Simulation summary

| compound | space group | system | method | remark | result | experiment |
|---|---|---|---|---|---|---|
| wurtzite AlP | P63mc | Sn substituting for Al, 1 in 18 | SevenNet-0 (machine-learned potential) | - | substitution energy 1.23 eV | - |
| WC-type NbN(112̄0) surface | - | 10.3 Å thick | PBE | - | ⟨dNN⟩ 2.171 Å; extent of the slab's atomic coordinates along the surface normal 8.688 Å; min. internuclear distance 2.058 Å | - |
| SnC(101̄0) surface | P6₃mc | film thickness: 6.2 Å, termination: H | HSEsol | - | conduction band minimum below the vacuum level 2.08 eV | - |
| CuGa₅Se₈ | P4̄2m | neutral Cu-on-Ga antisite defect (site 2 of 2), relative to the pure elements, supercell of 28 atoms | MACE-MPA-0 (machine-learned potential) | - | energy of formation 1.27 eV | - |
| SrCdSnH₂(112̄0) surface | P3m1 | 7.1 Å thick | HSE06 | - | calculated minimum direct band gap 1.110 eV | - |
| MnCo(112̄0) surface | P6̄m2 | 6.1 Å thick | LDA | doubtful | mean density of states in a window of roughly ±0.2 eV centred on EF 1.979 states/eV per atom | - |
| Cs2PdHgI6 | I4/mmm | - | PBE | - | lattice parameter a 8.674 Å; length of lattice vector c 11.93 Å; ρ 4.936 g/cc; ⟨dNN⟩ 3.001 Å; average distance from Cs to its 12 nearest neighbors 4.313 Å | - |
| 3R-MoS₂ | R3m | 2D slab, 2-layer | LDA | - | hole conductivity effective mass (directional harmonic mean) 1.091 m_0 | - |
| CdO | F-43m | (110) surface, 9.1 Å film | r2SCAN+D4 | - | VBM depth below vacuum 5.82 eV | - |
| Al₂PAs | Cm | Te at the As position (site 2 of 2), 1-in-12 replacement | PET-MAD-S 1.6 (machine-learned potential) | - | substitution energy 0.29 eV | - |
| wurtzite AlN(112̄0) surface | P6₃mc | 4.7 Å thick | HSE03 | - | calculated energy band gap 2.95 eV | bulk AlN (adamantine, P63mc): band gap = 6.2 eV (300 K) |
| BaSrTi₂O₆ | R3m | Ni at the Ti position (site 1 of 2), 1-in-8 replacement | r²SCAN | - | substitution energy 8.58 eV | - |
| H₂P₂ZrO₆ | - | neutral P monovacancy in a sheet, 33 atoms per supercell | PBE | - | thickness excluding van der Waals radii 6.109 Å; average outward relaxation of the first-neighbor shell around the defect -0.474 Å; maximum change in position of a host atom 1.584 Å | - |
| Sc₃AlN₄ | I4/mmm | neutral native N interstitial, relative to the pure elements, supercell of 32 atoms | PBEsol | doubtful: it includes the strain energy of another functional's geometry | energy of formation 2.25 eV | - |
| Y₃SiN₄Br | P4̄3m | - | PBE | - | lattice parameter a 5.246 Å | - |
| SnS₂ | - | neutral Sn-on-S antisite defect in a sheet, 36 atoms per supercell | HSE06 | - | calculated largest spacing between adjacent energy levels near the Fermi level 1.271 eV; calculated gap between the highest occupied and lowest unoccupied levels 1.271 eV | - |
| PdTa₂S₅Se | Cm | 2D slab, 2-layer | LDA | doubtful: the k-mesh, or the interpolation on it, may be too coarse | mean density of states in a window of roughly ±0.2 eV centred on EF 0.144 states/eV per atom | - |
| CaC₂-II(010) surface | - | 6.1 Å thick | PBE | - | conduction band minimum below the vacuum level 3.13 eV | - |
| La₂Ni₂In(100) surface | P4/mbm | 11.3 Å thick | MACE-MPA-0 (machine-learned potential) | - | surface energy γ 0.95 J m-2 | - |
| MgZnSSe | Cm | - | PET-MAD-S 1.6 (machine-learned potential) | - | volume 22.7 Å³/atom | - |
| MoSiC₂ | P3m1 | neutral Mo monovacancy (site 2 of 2), relative to the pure elements, supercell of 32 atoms | rSCAN | doubtful: it includes the strain energy of another functional's geometry | energy of formation 3.40 eV | - |
| SnSiGe₂ | P3m1 | - | PBEsol | - | lattice parameter a 4.115 Å; length of lattice vector c 6.799 Å | - |
| Ba₄BiSb | I4mm | - | PET-MAD-S 1.6 (machine-learned potential) | - | bulk modulus K 25 GPa | - |
| ZnScGaO₄ | R3m | neutral Ga monovacancy, 28 atoms per supercell | MS2 | - | cell spin magnetic moment 3 Bohr magnetons; maximum site-projected spin moment 0.331 Bohr magnetons | - |
| Sr3Hg2 | P4/mbm | (100) surface, 9.1 Å film | r2SCAN+SOC | - | calculated energy band gap 0.00 eV | - |
| BC₂N | P222₁ | P at the N position, -0.8% biaxial strain in the (010) plane, 1/8 doping | r²SCAN | - | substitution energy 4.23 eV | - |
| GaAlO3 | R3c | (11-20) surface, 9.8 Å film | PBEsol | - | conduction band minimum below the vacuum level 4.84 eV | - |
| Ag₂Cd(001) surface | Immm | 13.5 Å thick | PBEsol | - | mean density of states in a window of roughly ±0.2 eV centred on EF 0.304 states/eV per atom | - |
| orthorhombic PVO₄ | Cmcm | - | PBE | not the ground state | E_f -2.15 eV atom⁻¹ | - |
| rutile SnO₂ | P4₂/mnm | neutral F interstitial, 24 atoms per supercell | r2SCAN+rVV10 | - | cell spin magnetic moment 1 Bohr magnetons; maximum site-projected spin moment 0.337 Bohr magnetons | - |
| MnCoSn₂O₆ | R3 | - | PBEsol | not the ground state | calculated energy band gap 0.00 eV | - |
| SrPd₂BiP(110) surface | I4mm | 8.9 Å thick | LDA | doubtful: it includes the strain energy of another functional's geometry | surface energy γ 0.75 J m-2 | - |